First-principles data

GW (G0W0@HSE06) predicts that monoclinic Al₂SeSBr₂ in Pm has a 50th-percentile optical transition energy of 9.487 eV.